DFT results

Compound; Case; Method; Remark; Initial-state Zn 1s binding-energy shift (relative to its element's mean in the defect-free film) [eV]; Initial-state Zn 1s binding-energy shift (relative to the same atom without the defect) [eV]
amorphous Ga-Zn oxide (Ga:Zn = 1:1); "Zn atom (bonded to 4 O; 3.19 Å from the defect) at interstitial H (charge -1; as H on metal; nearest metals Zn at 1.6 Å, Zn at 2.0 Å, Zn at 3.2 Å, Ga at 3.2 Å and Zn at 3.5 Å)"; r²SCAN; "not checked against measurements; a learned potential made the glass; usually not the lowest form at this charge; without the cell's charged background, about 0.2 eV higher per unit of positive charge; with the core hole its sign may differ"; -0.20; -0.02
amorphous In-Ga-Zn oxide (In:Ga:Zn = 2:1:3); "Zn atom (bonded to 4 O; 3.72 Å from the defect) at an O vacancy holding one H (charge +1; as H on metal; the missing O was bonded to 2 In and 2 Zn; nearest metals Zn at 2.0 Å, In at 2.1 Å, In at 2.4 Å, Zn at 2.5 Å and Zn at 3.5 Å)"; r²SCAN; "not checked against measurements; a learned potential made the glass; without the cell's charged background, about 0.2 eV higher per unit of positive charge; with the core hole its sign may differ"; -0.18; 0.19
amorphous Ga-Zn oxide (Ga:Zn = 1:5); "Zn atom (bonded to 4 O; 3.99 Å from the defect) at an O vacancy (charge +2; the missing O was bonded to 1 Ga and 2 Zn; nearest metals Zn at 1.8 Å, Zn at 1.8 Å, Ga at 2.9 Å, Zn at 3.1 Å and Zn at 3.5 Å)"; r²SCAN; "not checked against measurements; a learned potential made the glass; without the cell's charged background, about 0.2 eV higher per unit of positive charge; with the core hole its sign may differ"; -0.04; 0.27
amorphous In-Ga-Zn-O (In:Ga:Zn = 1:1:4); "Zn atom (bonded to 5 O; to 4 O without the defect; 2.55 Å from the defect) at interstitial H (charge -1; as a hydroxyl; nearest metals Zn at 2.3 Å, Zn at 2.5 Å, Zn at 2.5 Å, Zn at 2.6 Å and Zn at 2.9 Å)"; r²SCAN; "not checked against measurements; a learned potential made the glass; metals trap two of the electrons, and in HSE06 such forms are almost never as stable as charge +1; includes a lasting rearrangement of the glass; without the cell's charged background, about 0.2 eV higher per unit of positive charge; with the core hole its sign may differ"; 0.07; -0.16
amorphous In-Ga-Zn-O (In:Ga:Zn = 1:1:2); "Zn atom (bonded to 4 O; 3.48 Å from the defect) at interstitial H (charge -1; as a hydroxyl; nearest metals Zn at 2.2 Å, In at 2.4 Å, Zn at 2.4 Å, Zn at 2.7 Å and Zn at 3.0 Å)"; r²SCAN; "not checked against measurements; a learned potential made the glass; it may ionize in a larger cell; metals trap two of the electrons, and in HSE06 such forms are almost never as stable as charge +1; without the cell's charged background, about 0.2 eV higher per unit of positive charge; with the core hole its sign may differ"; -0.17; -0.01
amorphous gallium zinc oxide with an atomic Ga:Zn ratio of 2:1; "Zn atom (bonded to 4 O; 3.30 Å from the defect) at an O vacancy with one H 3.4 Å away (charge +1; as H on metal; the missing O was bonded to 2 Ga and 1 Zn; the metals nearest to the vacant site are Ga at 1.7 Å, Ga at 2.0 Å, Zn at 2.1 Å, Ga at 3.3 Å and Zn at 3.4 Å)"; r²SCAN; "not checked against measurements; a learned potential made the glass; without the cell's charged background, about 0.2 eV higher per unit of positive charge; with the core hole its sign may differ"; -0.41; -0.16
amorphous In-Zn oxide (In:Zn = 1:3); "Zn atom (neighbours O at 1.91, 1.99 and 2.07 Å; H at 1.62 Å; nearest metal Zn at 2.74 Å; 1.62 Å from the defect) at interstitial H (charge -1; as H on metal; nearest metals Zn at 1.6 Å, Zn at 1.7 Å, Zn at 2.0 Å, Zn at 2.6 Å and Zn at 3.4 Å)"; r²SCAN; "not checked against measurements; a learned potential made the glass; usually not the lowest form at this charge; without the cell's charged background, about 0.2 eV higher per unit of positive charge; with the core hole its sign may differ"; 0.21; 0.18
amorphous Ga-Zn oxide (Ga:Zn = 5:1); "Zn atom (bonded to 4 O; 3.93 Å from the defect) at an O vacancy with one H 2.4 Å away (charge -1; as H on metal; the missing O was bonded to 2 Ga and 1 Zn; the metals nearest to the vacant site are Ga at 1.5 Å, Zn at 1.7 Å, Ga at 2.1 Å, Ga at 2.6 Å and Ga at 2.9 Å)"; r²SCAN; "not checked against measurements; a learned potential made the glass; metals trap two of the electrons; without the cell's charged background, about 0.2 eV higher per unit of positive charge; with the core hole its sign may differ"; 0.46; 0.11
amorphous In-Zn oxide (In:Zn = 2:1); "Zn atom (bonded to 4 O; 2.42 Å from the defect) at interstitial H (charge +1; as a hydroxyl; nearest metals Zn at 2.4 Å, In at 2.6 Å, Zn at 2.8 Å, In at 2.9 Å and In at 2.9 Å)"; r²SCAN; "not checked against measurements; a learned potential made the glass; without the cell's charged background, about 0.2 eV higher per unit of positive charge; with the core hole its sign may differ"; 0.20; 0.19
amorphous gallium zinc oxide with an atomic Ga:Zn ratio of 1:2; "Zn atom (bonded to 4 O; 3.74 Å from the defect) at an O vacancy with one H 3.9 Å away (charge -1; as H on metal; the missing O was bonded to 1 Ga and 3 Zn; the metals nearest to the vacant site are Zn at 1.5 Å, Zn at 1.6 Å, Zn at 1.8 Å, Zn at 2.0 Å and Zn at 3.3 Å)"; r²SCAN; "not checked against measurements; a learned potential made the glass; metals trap two of the electrons, and in HSE06 such forms are almost never as stable as charge +1; without the cell's charged background, about 0.2 eV higher per unit of positive charge; with the core hole its sign may differ"; 0.06; 0.07
amorphous In-Ga-Zn-O (In:Ga:Zn = 4:1:1); "Zn atom (bonded to 4 O; 2.02 Å from the defect) at an O vacancy holding one H (charge -1; as H on metal; the missing O was bonded to 2 In, 1 Ga and 1 Zn; nearest metals Zn at 2.0 Å, In at 2.2 Å, In at 2.3 Å, Ga at 2.5 Å and Ga at 3.3 Å)"; r²SCAN; "not checked against measurements; a learned potential made the glass; it may ionize in a larger cell; metals trap two of the electrons, and in HSE06 such forms are almost never as stable as charge +1; without the cell's charged background, about 0.2 eV higher per unit of positive charge; with the core hole its sign may differ"; 0.30; -0.20
amorphous In-Ga-Zn oxide (In:Ga:Zn = 2:1:2); "Zn atom (bonded to 4 O; 3.82 Å from the defect) at an O vacancy holding two H (charge 0; as two H on metals; the missing O was bonded to 1 In, 1 Ga and 1 Zn; nearest metals Ga at 1.7 Å, Zn at 2.1 Å, In at 2.2 Å, Zn at 3.4 Å and Ga at 3.5 Å)"; r²SCAN; "not checked against measurements; a learned potential made the glass; with the core hole its sign may differ"; -0.07; -0.26